[r²SCAN] tetragonal Be2SiO4 (beryllium silicate) (I-4): enthalpy of formation = -2.90 eV per atom [expt.: Be2SiO4 (R-3): formation enthalpy -2117 kJ/mol (298 K)]
[r²SCAN] CsCl-type LiAg (Pm-3m): enthalpy of formation = -0.16 eV per atom
[r²SCAN] YZr3In2 (P4/mmm): enthalpy of formation = -0.32 eV per atom
[r²SCAN] monoclinic Sr3IrO6 (P21/c): enthalpy of formation = -2.29 eV per atom
[r²SCAN] FeCoSi2 (P21/m): enthalpy of formation = -0.29 eV per atom
[r²SCAN+rVV10] monoclinic KSb3S5 (P21/c): enthalpy of formation = -0.57 eV per atom
[r²SCAN] YbCu2Al (P63/mmc): enthalpy of formation = -0.32 eV per atom
[r²SCAN+rVV10] orthorhombic BaZnO2 (barium zincate) (Pbca): enthalpy of formation = -2.23 eV per atom